DFT results

CsRbAu2Te2Se4 (space group C2) by PBEsol+D3(BJ) (remark: doubtful: the gap is so narrow that the bands may be inverted) -> hole mass (harmonic mean over directions) 0.468 m_e